Calculated properties

Calculations on PbGe(PO4)2 [C2/c] with r2SCAN yield an elastic constant C<sub>11</sub> of 98.1 GPa, an elastic constant C<sub>12</sub> of 61.1 GPa, an elastic constant C<sub>13</sub> of 27.3 GPa, an elastic constant C<sub>22</sub> of 237 GPa, an elastic constant C<sub>23</sub> of 73.8 GPa and an elastic constant C<sub>33</sub> of 143 GPa.
With r²SCAN shifted to the HSE06 gap, we obtain for Ra<sub>2</sub>ThO<sub>4</sub> [No. 55] a photon energy at which the direct absorption coefficient reaches 1 μm⁻¹ of 4.72 eV, a calculated energy difference ΔE (absorption onset minus band gap) of 0.58 eV, a photon energy at which the direct absorption coefficient reaches 10 μm⁻¹ of 5.22 eV, a direct absorption coefficient at 589 nm of 0.00 per μm and a maximum theoretical PV efficiency for a 0.5-micrometer-thick absorber (direct absorption only) of 0.0 %.
Calculations on AgSn<sub>3</sub>Se<sub>4</sub> [No. 139] with r²SCAN+rVV10 yield an occupied Se 4p band center relative to the Fermi level of -3.27 eV.
Calculations on Rb<sub>3</sub>Ti<sub>2</sub>Br<sub>9</sub> [No. 36] with HSE06 yield a calculated band-gap energy of 2.24 eV.
With r²SCAN+rVV10, we obtain for Pd2ZrTe3 [P21/m] an interband ε<sub>2</sub> averaged over 800–2500 nm of 17.
With r2SCAN, we obtain for Ca<sub>3</sub>AgGa<sub>3</sub> [No. 12] a density of states at the Fermi level of 0.70 per eV per atom.
Calculations on Ru<sub>5</sub>ZnSi<sub>4</sub> [No. 123] with r2SCAN yield a shear modulus of 93.8 GPa, an elastic modulus of 250 GPa, a negative ratio of transverse to axial strain of 0.33, a crystal density of 9.03 g/cm³, a bulk modulus B of 245 GPa and a universal anisotropy index A^U of 1.2.
With r²SCAN+U+rVV10, we obtain for C6H24Ba2N2NiO24 [P-1] an effective mass of electrons of 42.00 m_e.